CHGNet 0.3.0+D3(BJ) (machine-learned potential) gives GaAsO$_{4}$ in C2/m (remark: doubtful: it relaxed to a cell whose proportions differ from the given one's by over 8%; without LO-TO splitting) a top optical phonon of 894 cm⁻¹.
r²SCAN gives BaPbHgO$_{2}$Cl$_{2}$ in Cm a bulk modulus of 36 GPa.
SevenNet-l3i5 (machine-learned potential) predicts that aluminum hafnium niobium oxide (AlHf$_{2}$NbO$_{8}$) in I$\bar{4}$m2 ((001) in-plane biaxial strain of -1.6%) has a volume of 12.1 Å³ per atom.
r2SCAN+D3(BJ)-ATM predicts that MgSO in Imm2 has a calculated smallest direct gap of 2.108 eV.
rev-vdW-DF2 gives vanadium platinum sulfide (VPtS$_{4}$) in P2/m (fixed NbPtS$_{4}$ cell) a mean distance to the nearest neighbour of 2.398 Å and a mean distance from the V site to its 6 nearest neighbours of 2.404 Å.
r²SCAN predicts that titanium vanadium chromium nitride (Ti$_{3}$VCrN$_{5}$) in R3m ((0001) in-plane biaxial strain of +1%) has a calculated band gap of 0.00 eV.
MACE-MPA-0 (machine-learned potential) gives the Ti-Ru-Zn compound Ti$_{4}$RuZn in P4/mmm a shear modulus (Hill average) of 62.97 GPa, a Young's modulus (Hill average) of 164.1 GPa, an elastic constant C11 of 240.1 GPa, an elastic constant C12 of 73.64 GPa, an elastic constant C13 of 108.4 GPa and an elastic constant C33 of 190.0 GPa.
revTPSS predicts that In2GaAlN4 in Amm2 (+1% uniaxial strain along [100]) has an energy relative to the unstrained cell of 0.702 meV/atom and a uniaxial stress, positive in tension of 1.905 GPa.
r2SCAN+D3(BJ) gives C9H9ClO3 in P21 (at 1 GPa) a hole mass (harmonic mean over directions) of 2.247 m_e.
DD-r2SCANH gives C56H62Ge2 in P-1 a calculated band gap of 2.68 eV.
r2SCAN+D4 predicts that C$_{8}$O$_{4}$Te$_{2}$ in Pnnm has a calculated smallest direct gap of 0.896 eV.
revTPSS gives SiC in P3m1 ((11$\bar{2}$0) in-plane biaxial strain of -1%) a calculated smallest direct gap of 2.663 eV. In experiments on unstrained SiC (cubic, F-43m), the smallest direct gap is 6.0 eV (300 K).
GGA-PBEsol gives a nanosheet of WSO$_{6}$ a density of states within about 0.2 eV of the Fermi level of 0.223 states/eV per atom.
LAK gives lanthanum iron oxide (La$_{3}$FeO$_{6}$) in Cmc2$_{1}$ (ferromagnetic order) a largest spin moment on one atom of 3.950 μB.
MACE-MPA-0 (machine-learned potential) gives Li$_{2}$Ta$_{2}$SeS$_{3}$ in P3m1 a shear modulus (Hill average) of 43.67 GPa, a Young's modulus (Hill average) of 107.7 GPa, an elastic constant C11 of 168.1 GPa, an elastic constant C12 of 64.07 GPa, an elastic constant C13 of 21.90 GPa and an elastic constant C33 of 94.58 GPa.
HSE06 gives Ta$_{2}$MoSiC$_{4}$ in P3m1 a calculated band gap of 0.00 eV.
HSE06+D3(BJ) predicts that palladium niobium sulfide (PdNb$_{2}$S$_{6}$) in C2/m ([010] axis strained uniaxially by -1%) has a calculated band gap of 0.00 eV.
r²SCAN gives Pt3Ir2Co5 in P3m1 (+1.5% biaxial strain in the (0001) plane) a calculated band gap of 0.00 eV.
r²SCAN gives Sr$_{5}$Se$_{2}$S$_{2}$Te in Immm (remark: doubtful) a mean electron mass of 0.42 electron masses.
GGA-PBEsol predicts that the Hf-Zn compound Hf$_{3}$Zn$_{5}$ in Pmmm has a calculated band gap of 0.00 eV.
rVV10 predicts that C$_{2}$H$_{7}$N$_{3}$Se$_{2}$ in P$\bar{1}$ (remark: without LO-TO splitting) has a top optical phonon of 3144 cm⁻¹.
r2SCAN+D3(BJ) predicts that C$_{6}$H$_{12}$ in P2$_{1}$/c (under 1 GPa pressure) has a calculated smallest direct gap of 7.459 eV.
PET-OMat-S (machine-learned potential) gives MgCd3Hf4Bi4 in Amm2 a volume of 25.3 Å³ per atom.
GGA-PBEsol gives the Mn-Au compound MnAu$_{5}$ in Pmmn (ferromagnetic order) a reflectance at 589 nm of 54.77 %, a refractive index at 589 nm of 2.958, an extinction coefficient at 589 nm of 3.240 and an extinction coefficient at 193 nm of 1.491.